Simulation summary

* rhabdophane-type lanthanum orthophosphate: r2SCAN electrons per atom (filled shells, La 5d) 1.0, band centre from the valence band top (filled shells, La 5d) -2.94 eV, electrons per atom (filled shells, La 4f) 0.2, band centre from the valence band top (filled shells, La 4f) -1.86 eV, electrons per atom (filled shells, P 3p) 1.0, band centre from the valence band top (filled shells, P 3p) -4.61 eV
* C12H16Cl2MnN2O3 [P-1]: r2SCAN+rVV10 electrons per atom (filled shells, N 2p) 3.3, band centre from the valence band top (filled shells, N 2p) -5.16 eV, electrons per atom (filled shells, H 1s) 0.6, band centre from the valence band top (filled shells, H 1s) -6.86 eV, electrons per atom (filled shells, Mn 3d) 5.2, band centre from the valence band top (filled shells, Mn 3d) -1.93 eV
* Cd₃PbCl₈ [R3̄m, rhombohedral]: r2SCAN+rVV10 electrons per atom (filled shells, Pb 6s) 2.0, band centre from the valence band top (filled shells, Pb 6s) -5.78 eV, electrons per atom (filled shells, Pb 6p) 1.3, electrons per atom (filled shells, Cd 4d) 10, band centre from the valence band top (filled shells, Cd 4d) -7.17 eV, electrons per atom (filled shells, Cl 3p) 5.6
* AlCuSm [P6̄2m, hexagonal]: r2SCAN electrons per atom (filled shells, Sm 5d) 2.3, band centre from the Fermi level (filled shells, Sm 5d) -2.12 eV, electrons per atom (filled shells, Cu 3d) 9.7, band centre from the Fermi level (filled shells, Cu 3d) -3.44 eV, electrons per atom (filled shells, Al 3p) 2.4, band centre from the Fermi level (filled shells, Al 3p) -2.39 eV